First-principles data

Within transition-state theory on rev-vdW-DF2//r²SCAN+rVV10, the reaction Si2H6(g) → Si2H5* + H* (dissociative adsorption) at two neighbouring rebonded atoms at a step's foot (bare Si and bare Si) on clean Si(001)-2×1 with rebonded SB steps (4.73 nm² cell) (remark: r2SCAN+rVV10 missed its lab check on barriers; other bonds change too; the steps were kept buckled, though a level form with spins is lower in some methods) is found to have a log10 of the rate constant of crossing the barrier in s⁻¹ (from the adsorbed state, 400 °C) of 10.8, a log10 of the rate constant of crossing the barrier in s⁻¹ (from the adsorbed state, 600 °C) of 11.1, a log10 of the rate constant of crossing the barrier in s⁻¹ (from the adsorbed state, 800 °C) of 11.3 and a log10 of the rate constant of crossing the barrier in s⁻¹ (from the adsorbed state, 1000 °C) of 11.4.
Within transition-state theory on RPBE//r²SCAN+rVV10, the reaction O-Mo(NMe2)3* → O-MoH(NMe2)2* + MeN=CH2 (β-hydride elimination; following O-H* + Mo(NMe2)4 → O-Mo(NMe2)3* + HNMe2; the grafted Mo is bonded to one O of the surface) on hydroxylated (101) surface of α-cristobalite SiO₂, 4.9 OH nm⁻², all single silanols (1.63 nm² simulation cell) (remark: not checked against measurements; the products lie above the transition state) is found to have a log10 of the rate constant of crossing the barrier in s⁻¹ (100 °C) of 0.4, a log10 of the rate constant of crossing the barrier in s⁻¹ (200 °C) of 2.9, a log10 of the rate constant of crossing the barrier in s⁻¹ (300 °C) of 4.6 and a log10 of the rate constant of crossing the barrier in s⁻¹ (400 °C) of 5.8.